DFT results

r²SCAN+rVV10 with HSE06 band edges gives the RbCl (100)/BAs (110) heterojunction an E_v(film) - E_v(substrate) of -1.86 eV and an E_c(film) - E_c(substrate) of 2.68 eV.
r²SCAN+rVV10 with HSE06 band edges gives Fm-3m BaF2(111) on I4/mmm BaO2(001) an E_v(film) - E_v(substrate) of -3.27 eV and an E_c(film) - E_c(substrate) of 1.70 eV.
r²SCAN+rVV10 predicts that I4/mmm ZrH2(101) on Fm-3m CdF2(110), fit 3 (remark: this method failed a lab check: work of separation) has an ideal work of separation (W_sep) of 1.76 J m-2.
HSE06 with spin–orbit coupling gives the junction between ZnTe and MgTe, coherently strained to (001)-oriented Zn₀.₅Cd₀.₅Te an E_c(second layer) - E_c(first layer) of 0.477 eV, an E_v(first layer) - E_v(second layer) of 0.833 eV, a calculated E_g(first layer) of 1.71 eV and a calculated E_g(second layer) of 3.02 eV.
r²SCAN+rVV10 with HSE06 band edges gives a CoB (001) contact on Zn₂SnO₄ (101) [spinel (111)] (remark: this method failed a lab check: a barrier's change between two metals on one substrate) an electron injection barrier of -0.190 eV and a hole injection barrier of 3.01 eV.
r²SCAN with HSE06 band edges predicts that a Ca₃Co gate on a-SiO₂ (remark: a learned potential made the glass; doubtful) has a hole injection barrier of 6.23 eV.
r²SCAN+rVV10 with HSE06 band edges predicts that Fm-3m Pd(111) on P63/mmc WS2(0001) (remark: this method failed a lab check: a barrier's change between two metals on one substrate) has an electron injection barrier of 0.936 eV and a hole injection barrier of 0.568 eV.
r²SCAN+rVV10 gives Fm-3m NaBr(100) on Fddd SrN6(011) an ideal work of separation (W_sep) of 0.266 J m-2, a shortest interatomic distance across the interface of 2.48 Å and an interfacial dipole of -0.399 eV.
DFT (r2SCAN) gives a HfC/AlSb (110) Schottky junction an interface energy per unit area of 0.978 J m-2.
r²SCAN+rVV10 with HSE06 band edges gives a Cu₃Sn (100) contact on Te (101̄0) (remark: this method failed a lab check: a barrier's change between two metals on one substrate) an electron injection barrier of 0.281 eV and a hole injection barrier of 0.130 eV.
As measured, Sr3Al2O6 (Pa-3) has a band gap of 6.3 eV. hybrid DFT (HSE06) gives tristrontium aluminate (No. 139) a calculated E_g (direct) of 3.87 eV.
HSE06 with r²SCAN's spin-orbit shift gives a MoTeS/PtS₂ van der Waals heterostructure a calculated E_g(bottom layer) of 2.62 eV and a calculated E_g(top layer) of 1.49 eV.
r²SCAN+rVV10 gives SrNiTeO₆ (No. 149) a ΔH_f of -1.7 eV atom⁻¹.
r²SCAN+rVV10 with HSE06 band edges gives monolayer arsenene on a TiS₂ electrode (remark: this method failed a lab check: a barrier's change between two contacts, against spectra) an electron injection barrier of 1.96 eV and a hole injection barrier of 0.141 eV.
r²SCAN+rVV10 predicts that Fm-3m Al(110) on P-31m Li2ZrF6(10-10) (remark: this method failed a lab check: work of separation) has an ideal work of separation (W_sep) of 0.219 J m-2.
r²SCAN+rVV10 gives SnS (100) on rhombohedral BaTiO₃ (112̄0) an ideal work of separation (W_sep) of 0.506 J m-2, a shortest interatomic distance across the interface of 2.32 Å and an interfacial dipole of 0.623 eV.
r²SCAN+rVV10 with HSE06 band edges predicts that the MgO₂H₂ (0001)/MgF₂ (110) heterojunction, fit 2 has an E_v(film) - E_v(substrate) of 5.35 eV and an E_c(film) - E_c(substrate) of 2.26 eV.
r²SCAN+rVV10 predicts that Cu (100) on NdCd (100) has an ideal work of separation (W_sep) of 2.52 J m-2, a shortest interatomic distance across the interface of 2.69 Å and a contact potential difference Φ(film) − Φ(substrate) of 1.62 eV.
r²SCAN+rVV10 gives SrBr₂ (110) on CuInSe₂ (101) an ideal work of separation (W_sep) of 0.436 J m-2, a shortest interatomic distance across the interface of 2.68 Å and an interfacial dipole of -0.0580 eV.
HSE06 with spin–orbit coupling predicts that the junction between InGaP (31.25% In) and HgZnSe (25% Hg), coherently strained to (110)-oriented Ge has an E_v(first layer) - E_v(second layer) of 0.156 eV, a calculated E_g(first layer) of 1.93 eV and a calculated E_g(second layer) of 1.46 eV.
r²SCAN+rVV10 with HSE06 band edges gives monolayer ZrSe₂ on a Ta (111) electrode (remark: the sheet didn't stay whole; this method failed a lab check: a barrier's change between two contacts, against spectra) an electron injection barrier of 0.409 eV and a hole injection barrier of 0.633 eV.
DFT (r2SCAN) predicts that NaMgZnAlS4 (P-42c) has a calculated energy gap of 3.3 eV.
an estimate of the branch point (r²SCAN+rVV10) gives Cd3Te2Se (Cc) an E_BP − E_VBM of 0.97 eV.
r²SCAN+rVV10 with HSE06 band edges gives an IrO₂ (110) contact on KZnF₃ (100) (remark: this method failed a lab check: a barrier's change between two metals on one substrate) an electron injection barrier of 3.10 eV and a hole injection barrier of 3.28 eV.